Calculated properties

r2SCAN predicts that 0.781 at.% V-substituted Ge (Fd-3m, impurity density 3.4×10²⁰ cm⁻³) (neutral dopants in a periodic supercell, lattice constants fixed at the undoped r2SCAN values, -43m site symmetry) (remark: not checked against measurements) has an average bond length around V of 2.463 Å, an off-centre displacement of vanadium of 0.00 Å, a net magnetic moment per dopant of 2.38 Bohr magnetons and an average nearest-neighbor distance of the replaced atom in the undoped crystal of 2.458 Å.